Calculated properties

## polar Pca2₁ phase of ZrO2 with 6.25 cat.% Al and 6.25 cat.% Ta, film orientation (001), biaxial strain -2%, one Zr28Al2Ta2O64 SQS, switching path: uniform, polar ↔ spacer layer swap
r2SCAN+rVV10 results
remark: this method missed its lab check; real films switch at far lower fields
intrinsic coercive field for forward switching, from the steepest slope of the energy path: 10.0 MV/cm
Ec,int from the path's maximum slope, backward direction: 9.2 MV/cm

## polar orthorhombic (Pca21) HfO2 with S on 6.25% of the anion sites, tetragonal-phase-mediated homogeneous ferroelectric switching, Hf32O60S4 supercell, zero external stress
LDA results
remark: the same calculation in r2SCAN+rVV10 missed its lab check; the tetragonal structure is distorted; real films switch at far lower fields
intrinsic coercive field for forward switching, from the steepest slope of the energy path: 25.9 MV/cm
Ec,int from the path's maximum slope, backward direction: 26.5 MV/cm

## polar Pca2₁ phase of ZrO2 with 6.25 cat.% Zn and 6.25 cat.% Mo, unstressed, one Zr28Zn2Mo2O64 SQS, uniform polarization inversion, polar → tetragonal → reversed polar
r2SCAN+rVV10 results
remark: this method missed its lab check; probably an upper bound; the tetragonal structure is distorted; real films switch at far lower fields
intrinsic coercive field for forward switching, from the steepest slope of the energy path: 6.1 MV/cm
Ec,int from the path's maximum slope, backward direction: 5.6 MV/cm

## (Be, Hf)-codoped w-GaN with Be on 16.7% and Hf on 16.7% of cation sites, zero stress, single Ga32Be8Hf8N48 SQS, homogeneous polarization switching via the nonpolar h-BN-like phase
LDA results
remark: the same calculation in r2SCAN+rVV10 missed its lab check; real films switch at far lower fields
intrinsic coercive field for forward switching, from the steepest slope of the energy path: 25.4 MV/cm
Ec,int from the path's maximum slope, backward direction: 24.8 MV/cm

## (Mg, Ta)-codoped w-GaN with Mg on 16.7% and Ta on 8.33% of cation sites, zero stress, single Ga36Mg8Ta4N48 SQS, homogeneous polarization switching via the nonpolar h-BN-like phase
r2SCAN results
remark: the same calculation in r2SCAN+rVV10 missed its lab check; real films switch at far lower fields
intrinsic coercive field for forward switching, from the steepest slope of the energy path: 33.5 MV/cm
Ec,int from the path's maximum slope, backward direction: 31.7 MV/cm

## polar orthorhombic HfO2 (space group 29) with cation-site Y at 6.25% and compensating O vacancies on 1.56% of the O sublattice, film orientation (001), biaxial strain +2%, one Hf30Y2O63 SQS, switching path: uniform, polar ↔ spacer layer swap
r2SCAN+rVV10 results
remark: this method missed its lab check; the path passes a structure below both polar states; probably an upper bound; real films switch at far lower fields
intrinsic coercive field for forward switching, from the steepest slope of the energy path: 21.4 MV/cm
Ec,int from the path's maximum slope, backward direction: 30.6 MV/cm

## polar orthorhombic (Pca21) ZrO2 with Sc on 6.25% of the cation sites and V on 6.25% of the cation sites, stress-free, one quasi-random Zr28Sc2V2O64 cell, uniform polarization reversal through the tetragonal structure
r2SCAN+rVV10 results
remark: this method missed its lab check; the path passes a structure below both polar states; real films switch at far lower fields
intrinsic coercive field for forward switching, from the steepest slope of the energy path: 8.5 MV/cm
Ec,int from the path's maximum slope, backward direction: 8.3 MV/cm

## polar orthorhombic HfO2 (space group 29) with cation-site Ag at 6.25% and compensating O vacancies on 4.69% of the O sublattice, 0 GPa, one Hf30Ag2O61 quasirandom supercell, spatially uniform +P to −P switching, cross-plane oxygen motion through Pbcm
r2SCAN+rVV10 results
remark: this method missed its lab check; real films switch at far lower fields
intrinsic coercive field for forward switching, from the steepest slope of the energy path: 24.1 MV/cm
Ec,int from the path's maximum slope, backward direction: 17.9 MV/cm

## polar orthorhombic (Pca21) Hf0.5Zr0.5O2 with Eu on 6.25% of the cation sites and compensating vacancies on 1.56% of the O sites, stress-free, one quasi-random Hf15Zr15Eu2O63 cell, uniform polarization reversal through the tetragonal structure
r2SCAN+rVV10 results
remark: this method missed its lab check; the tetragonal structure is distorted; real films switch at far lower fields
intrinsic coercive field for forward switching, from the steepest slope of the energy path: 11.5 MV/cm
Ec,int from the path's maximum slope, backward direction: 7.8 MV/cm

## (B, Y)-codoped w-AlN with B on 8.33% and Y on 8.33% of cation sites, zero stress, single Al40B4Y4N48 SQS, homogeneous polarization switching via the nonpolar h-BN-like phase
LDA results
remark: the same calculation in r2SCAN+rVV10 missed its lab check; real films switch at far lower fields
intrinsic coercive field for forward switching, from the steepest slope of the energy path: 27.3 MV/cm
Ec,int from the path's maximum slope, backward direction: 29.6 MV/cm

## titanium-doped Hf0.5Zr0.5O2 in the polar Pca2_1 phase, Ti on 12.5% of cation sites, film orientation (111), biaxial strain -2%, one Hf14Zr14Ti4O64 SQS, switching path: uniform, polar ↔ spacer layer swap
PBEsol results
remark: the same calculation in r2SCAN+rVV10 missed its lab check; real films switch at far lower fields
intrinsic coercive field for forward switching, from the steepest slope of the energy path: 9.4 MV/cm
Ec,int from the path's maximum slope, backward direction: 13.1 MV/cm

## polar orthorhombic Hf0.5Zr0.5O2 (space group 29) with cation-site Lu at 6.25% and compensating O vacancies on 1.56% of the O sublattice, ε = -2% (biaxial), (001) film, Hf15Zr15Lu2O63 SQS supercell, uniform P reversal, oxygen moving across the cation planes via a Pbcm structure
r2SCAN+rVV10 results
remark: this method missed its lab check; real films switch at far lower fields
intrinsic coercive field for forward switching, from the steepest slope of the energy path: 19.6 MV/cm
Ec,int from the path's maximum slope, backward direction: 18.0 MV/cm